{"compound": "single Ir adatom on monolayer MoS2", "method": "r2SCAN+rVV10", "d_min(adatom–S) at the saddle point of the lowest-energy hopping path [Å]": 2.23, "elevation above the unadsorbed surface's outermost atom at the activated state of the easiest hop [Å]": 1.40, "q_Bader(TS), lowest-barrier hop [e]": 0.23, "adatom local spin magnetic moment, magnitude, by Hirshfeld analysis at the saddle of the minimum-barrier hop [Bohr magnetons]": 0.64}
{"compound": "a single Co adatom on Pt(111) with a quarter monolayer of S", "method": "r2SCAN+rVV10", "remark": "the added element's arrangement is assumed", "nearest S neighbor distance at the minimum-energy binding site [Å]": 2.27, "elevation above the unadsorbed surface's outermost atom at the energetically lowest site [Å]": 0.28, "Bader charge in the ground-state adsorption site [e]": 0.67, "Hirshfeld spin moment (absolute value) of the adsorbed atom at its global-minimum adsorption site [Bohr magnetons]": 2.18}
{"compound": "single H adatom on monolayer WS2", "method": "r2SCAN+rVV10", "nearest S neighbor distance at the minimum-energy binding site [Å]": 1.42, "elevation above the unadsorbed surface's outermost atom at the energetically lowest site [Å]": 1.12, "Bader charge in the ground-state adsorption site [e]": 0.02, "Hirshfeld spin moment (absolute value) of the adsorbed atom at its global-minimum adsorption site [Bohr magnetons]": 0.12}